Calculated properties

Q: What does DFT-PBEsol give for rhombohedral PbMgC₂O₆ (#148)?
A: The second-order elastic constant C33 is 88.75 GPa, the second-order elastic constant C44 is 31.76 GPa, the ν (Hill average) is 0.318, the aggregate compressional wave velocity VP is 5.213 km s⁻¹, the vt (polycrystal) is 2.696 km s⁻¹ and the ΘD (elastic) is 396.9 K.

Task: estimate the hybrid DFT (HSE06) result for tetragonal Y₂FeZnC (#123).
Answer: second-order elastic constant C33 362.7 GPa, second-order elastic constant C44 50.78 GPa, ν (Hill average) 0.244, aggregate compressional wave velocity VP 5.974 km s⁻¹, vt (polycrystal) 3.474 km s⁻¹ and ΘD (elastic) 440.3 K

Task: estimate the DFT-PBEsol result for tetragonal Ta₄RuCo (#97).
Answer: second-order elastic constant C33 363.8 GPa, second-order elastic constant C44 59.55 GPa, ν (Hill average) 0.372, aggregate compressional wave velocity VP 4.621 km s⁻¹, vt (polycrystal) 2.087 km s⁻¹ and ΘD (elastic) 278.4 K

Q: What does DFT-PBEsol give for trigonal MgGeN₂ (#156)?
A: The second-order elastic constant C33 is 281.1 GPa, the second-order elastic constant C44 is 55.05 GPa, the ν (Hill average) is 0.280, the aggregate compressional wave velocity VP is 7.363 km s⁻¹, the vt (polycrystal) is 4.071 km s⁻¹ and the ΘD (elastic) is 590.3 K.

Q: What does DFT-PBEsol give for hexagonal HfTaCSb (#186)?
A: The second-order elastic constant C33 is 303.7 GPa, the second-order elastic constant C44 is 135.6 GPa, the ν (Hill average) is 0.268, the aggregate compressional wave velocity VP is 4.900 km s⁻¹, the vt (polycrystal) is 2.758 km s⁻¹ and the ΘD (elastic) is 361.4 K.

Task: estimate the hybrid DFT (HSE06) result for tetragonal Ba₄Zn (#139).
Answer: second-order elastic constant C33 14.95 GPa, second-order elastic constant C44 6.65 GPa, ν (Hill average) 0.239, aggregate compressional wave velocity VP 2.260 km s⁻¹, vt (polycrystal) 1.323 km s⁻¹ and ΘD (elastic) 115.7 K

Q: What does rVV10 give for trigonal ZrSnSe₃Te (#156)?
A: The second-order elastic constant C33 is 37.25 GPa, the second-order elastic constant C44 is 5.31 GPa and the ν (Hill average) is 0.321.

Q: What does DFT-PBEsol give for Zr4InB2Se (P-6m2)?
A: The second-order elastic constant C33 is 212.1 GPa, the second-order elastic constant C44 is 74.65 GPa, the ν (Hill average) is 0.241, the aggregate compressional wave velocity VP is 5.712 km s⁻¹, the vt (polycrystal) is 3.335 km s⁻¹ and the ΘD (elastic) is 419.2 K.

Q: What does DFT-PBEsol give for hexagonal Lu₄C₂SbAs (#187)?
A: The second-order elastic constant C33 is 203.0 GPa, the second-order elastic constant C44 is 68.80 GPa, the ν (Hill average) is 0.255, the aggregate compressional wave velocity VP is 4.205 km s⁻¹, the vt (polycrystal) is 2.411 km s⁻¹ and the ΘD (elastic) is 300.1 K.

Q: What does optB88-vdW give for rhombohedral Ga₂TeSe (#160)?
A: The second-order elastic constant C33 is 41.90 GPa, the second-order elastic constant C44 is 12.67 GPa and the ν (Hill average) is 0.259.

Task: estimate the hybrid DFT (HSE06) result for hexagonal Ti₃Mo₃Ge₂Si (#189).
Answer: second-order elastic constant C33 289.2 GPa, second-order elastic constant C44 87.35 GPa, ν (Hill average) 0.314, aggregate compressional wave velocity VP 6.432 km s⁻¹, vt (polycrystal) 3.350 km s⁻¹ and ΘD (elastic) 450.2 K

Task: estimate the DFT-PBEsol result for WNbCu3Al3 (P4mm).
Answer: second-order elastic constant C33 214.1 GPa, second-order elastic constant C44 90.41 GPa, ν (Hill average) 0.309, aggregate compressional wave velocity VP 5.549 km s⁻¹, vt (polycrystal) 2.915 km s⁻¹ and ΘD (elastic) 401.7 K